First-principles data

When Sn_Si–C_i in diamond cubic Si (Q = -1, S = 1/2, point group ~Cs) is calculated with hybrid DFT (HSE06) (remark: probably depends on the cell's size), the spin population summed over all C atoms is 0.01 electrons, the spin population summed over all Si atoms is 0.96 electrons and the spin population summed over all Sn atoms is 0.03 electrons.
When C_O–C_O in monoclinic HfO2 (q = +1, S = 1/2, 3-fold and 3-fold coordinated O sites with mean Hf–O distances of 2.08 and 2.08 Å, approximate C1 symmetry) is calculated with DD-PBE0 on HSE06 geometries, the spin population summed over all C atoms is 0.53 electrons, the spin population summed over all Hf atoms is 0.29 electrons and the spin population summed over all O atoms is 0.17 electrons.
When C on N's site next to interstitial O in β-Si3N4 (P63/m) (charge +2, spin 1/2, on the N site with 3 Si at a mean 1.73 Å, about C1 symmetry) is calculated with DD-PBE0 on HSE06 geometries, the spin population summed over all C atoms is 0.70 electrons, the spin population summed over all N atoms is 0.17 electrons, the spin population summed over all O atoms is 0.05 electrons and the spin population summed over all Si atoms is 0.08 electrons.
When H_i in 4H-SiC (4H phase, 0 charge state, spin-1/2 state, near-C_3v geometry) is calculated with hybrid DFT (HSE06) (remark: this charge is never the stable one), the spin population summed over all C atoms is 0.35 electrons, the spin population summed over all H atoms is 0.48 electrons and the spin population summed over all Si atoms is 0.17 electrons.
When C_O–Ge_Si in alpha-quartz SiO2 (P3221) (defect charge -1, electron spin 1/2, point symmetry ~C1) is calculated with r2SCAN on HSE06 geometries, the spin population summed over all C atoms is 0.82 electrons, the spin population summed over all Ge atoms is 0.03 electrons, the spin population summed over all O atoms is 0.12 electrons and the spin population summed over all Si atoms is 0.04 electrons.
When Cl_C in diamond (C) (charge -1, spin 1, about C2v symmetry) is calculated with PBEsol on HSE06 geometries, the spin population summed over all C atoms is 1.64 electrons and the spin population summed over all Cl atoms is 0.36 electrons.
We ran r2SCAN on HSE06 geometries on C_O in B4 ZnO (S = 3/2 center, net charge +1, symmetry ~C3v) (remark: this charge is never the stable one) and found that its spin population summed over all C atoms is 1.88 electrons, its spin population summed over all O atoms is 0.64 electrons and its spin population summed over all Zn atoms is 0.48 electrons.
We ran DD-PBE0 on HSE06 geometries on C_O in rock-salt MgO (charge +2, spin 1, about C2v symmetry) (remark: this charge is never the stable one) and found that its spin population summed over all C atoms is 1.35 electrons, its spin population summed over all Mg atoms is 0.22 electrons and its spin population summed over all O atoms is 0.43 electrons.
We ran DD-PBE0 on HSE06 geometries on C_O–N_O in monoclinic Ga2O3 (spin-1/2 complex with charge 0 and roughly Cs symmetry, on one O site with 3 bonds to Ga averaging 1.87 Å and another with 3 averaging 1.87 Å) (remark: this charge is never the stable one) and found that its spin population summed over all C atoms is 0.50 electrons, its spin population summed over all Ga atoms is 0.20 electrons, its spin population summed over all N atoms is 0.14 electrons and its spin population summed over all O atoms is 0.15 electrons.